Ba1 Ca1 Fe1 Nb1 O6 (No. 216) was studied in PBE (remark: not the ground state; doubtful), where its magnetization M equals 0.5 Bohr magnetons per atom. Ca2 Cr2 O5 (No. 55) (-1% biaxial strain in the (001) plane) was studied in r2SCAN (remark: not the ground state), where its maximum local spin moment equals 2.283 μB, its strain energy equals 1.561 meV atom⁻¹ and its mean in-plane stress (negative in compression) equals -2.210 GPa. YN (F-43m) was studied in PET-MAD-S 1.6 (machine-learned potential), where its elastic-constant Debye temperature TD equals 363.3 K. Within PBEsol, Nb1 O4 V1 (No. 119) (remark: doubtful) is found to have a spin polarization P close to the Fermi level of 89.72 % and a maximum local spin moment of 1.646 μB. Within LDA, C1 N2 Ta1 W2 (No. 38) is found to have an average volume per atom of 10 A^3/atom. Within HSE06, cubic perovskite lead(II) zirconate is found to have a calculated E_gap of 3.5 eV. TaIrAl2 (I-4m2) (on the lattice of TaNiAl2) was studied in vdW-DF-C09, where its D(EF) equals 0.537 states/eV per atom and its mean magnitude of the group velocity on the Fermi surface equals 3.621 10⁵ m/s. Nb1 Si4 Ta1 Ti2 (No. 47) (at 16 GPa) was studied in r2SCAN+rVV10, where its mean density of states in a window of roughly ±0.2 eV centred on EF equals 0.461 states/eV per atom.